First-principles data

compound, space group, system, functional, result
Sc5Pd4Zn, P4/mmm, "(101) surface, 9.6 Å film", r2SCAN, density of states within about 0.2 eV of the Fermi level 0.708 states/eV per atom
NdIr2Ge2, #129, -, PBEsol, density of states within about 0.2 eV of the Fermi level 2.579 states/eV per atom; spin polarisation near the Fermi level 5.43 %; largest spin moment on one atom 0.187 μB
TiNb2Cu, #99, "(110)-oriented surface, film thickness 6.9 Å", r²SCAN+rVV10, density of states within about 0.2 eV of the Fermi level 0.984 states/eV per atom
FeCo3Ga2, P4/mmm, -, vdW-DF-cx, density of states within about 0.2 eV of the Fermi level 0.485 states/eV per atom; spin polarisation near the Fermi level 17.62 %; largest spin moment on one atom 2.845 μB